With WC, we obtain for HfGe in P63/mmc a DOS within ~0.4 eV of E_F of 0.338 states/eV per atom.
With AM05, we obtain for LiNaAs2Se4 in Cm, monoclinic (1/1 superlattice) a conduction-band effective mass of 0.12 m0.
With PBE+D3(BJ), we obtain for a sheet of ZrS2 (two layers, turned 180°, S over S) an ionisation energy of 6.39 eV.
Measurements on Cd (P63/mmc) find a = 2.979, c = 5.616 Å (hcp, 293 K) and a density of 8.65 g/cm³ (hexagonal, 298 K). With PBE, we obtain for hexagonal close-packed Cd a lattice constant a of 3.035 Å, a c of 5.692 Å, a density ρ of 8.220 g/cm3, an average nearest-neighbor distance ⟨d_NN⟩ of 3.035 Å and an average bond length from Cd to its 12 closest atoms of 3.189 Å.